First-principles data

When S on C's site next to a vacancy of Si in 4H-SiC (P63mc) (in its lowest form at each charge) is calculated with HSE (remark: the spin is unsure; not checked against measurements), the relaxation volume (charge +1, Fermi level at the valence band top) is 8.3 Å³, the relaxation volume (charge +1, Fermi level at the conduction band bottom) is 8.7 Å³, the slope of the formation energy with tensile biaxial strain in the (001) plane (charge +1, Fermi level at the valence band top) is -229 meV/%, the slope of the formation energy with tensile strain under uniaxial stress along [100] (charge +1, Fermi level at the valence band top, minimum over orientations) is -116 meV/% and the slope of the formation energy with tensile strain under uniaxial stress along [100] (charge +1, Fermi level at the valence band top, maximum over orientations) is -78 meV/%. When a substitutional Pd impurity at the Zr site (Pd<sub>Zr</sub>) in monoclinic ZrO<sub>2</sub> (net spin 2 μB at charge +2 and 1 μB at charge +1, in a metastable form at charge +1) is calculated with DD-r2SCAN (remark: the same atoms are lower as another defect; the host itself traps this carrier about as well), the transition level above valence band (+2/+1) is 0.84 eV and the transition level below conduction band (+2/+1) is 5.17 eV. We ran r2SCAN+rVV10 on the reaction W(CO)6 → W(CO)5* + CO (neutral ligand's displacement) on hydroxylated monoclinic HfO2(-111), with 2.3 terminal OH and 2.3 bridging OH per nm² (1.31 nm² cell) and found that its Bader charge of the reacting O atom at the transition state is -1.34 e, its Bader charge of the reacting W atom at the transition state is 1.67 e and its Bader charge of the reacting C atom at the transition state is 0.97 e. Experiment gives W (Im-3m) a work function of 4.6 eV (polycrystal, approximate value). We ran GGA-PBEsol on the (833) W surface (Im-3m) (unreconstructed, vicinal to (211)) (remark: not checked against measurements) and found that its work function is 4.25 eV. We ran BEEF-vdW on rescaled rev-vdW-DF2 geometries on outward diffusion of P at the TiN(100) surface (1.4 P atoms/nm², from its most stable site 2.15 to 4.3 Å deep to that on the surface) (remark: not checked against measurements; metastable, as a structure with a displaced host atom lies over 1 eV lower; the saddle leads to a state with a displaced host atom; not the effective barrier, as the route passes a lower minimum that would trap the atom) and found that its energy of the saddle point relative to the starting site (without zero-point energy) is 0.49 eV. We ran GGA-PBEsol on Pb on In's site in zinc-blende InAs (F-43m) (charge +1) and found that its distance from Pb to As (the 4 nearest As) is 2.72 Å. When H in-diffusion at the Si-terminated (10-11) surface of hexagonal MoSi<sub>2</sub> (1.4 H atoms/nm², from its most stable site up to 2.15 Å deep to that 2.15 to 4.3 Å deep) is calculated with RPBE on rescaled rev-vdW-DF2 geometries (remark: not checked against measurements; not the effective barrier, as the route passes a lower minimum that would trap the atom), the energy of the saddle point relative to the starting site (without zero-point energy) is 0.42 eV. We ran r²SCAN on a substitutional Ir impurity at the Sn site (Ir<sub>Sn</sub>) in rutile SnO<sub>2</sub> (P4<sub>2</sub>/mnm) (in its lowest form at each charge) (remark: the supercell may bias an open shell's anisotropy; not checked against measurements) and found that its slope of the formation energy with tensile biaxial strain in the (001) plane (charge +2, Fermi level at the valence band top) is 123 meV/% and its slope of the formation energy with tensile strain under uniaxial stress along [100] (charge +2, Fermi level at the valence band top) is 25 meV/%.